Calculated properties

r2SCAN on HSE06 geometries run on 4H-SiC, complex of a C vacancy and an Al dopant on a Si site, 4H polytype, charge -2, spin 1/2, on the hexagonal site of Si and the quasi-cubic site of C, about Cs symmetry, nucleus: Si with 4 C at 1.87 to 1.90 Å, 3.13 Å from the atom with the most spin, mean of 2 alike (remark: rough, as it's sensitive to the k-mesh; the isotropic part lacks core polarization) finished: isotropic ²⁹Si hyperfine coupling a = -13.0 MHz, axial ²⁹Si hyperfine coupling b (A∥ = a + 2b) = -2.41 MHz
HSE06 hybrid DFT run on diamond cubic Si in Fd-3m, interstitial Re, charge 0, spin 1/2, about D2 symmetry, nucleus: Si with 4 Si at 2.36 Å, 6.08 Å from the atom with the most spin, mean of 8 alike (remark: sensitive to the k-mesh; the isotropic part lacks core polarization) finished: isotropic ²⁹Si hyperfine coupling a = -7.18 MHz, axial ²⁹Si hyperfine coupling b (A∥ = a + 2b) = -0.47 MHz